formula & method & remark & Schottky barrier height for electrons [eV] & Schottky barrier height for holes [eV] \\
\hline
Td-WTe2/Bi2Se3 monolayer & r2SCAN+rVV10 with HSE06 band edges & this method failed a lab check: a barrier's change between two contacts, against spectra & -0.58 & 1.351 \\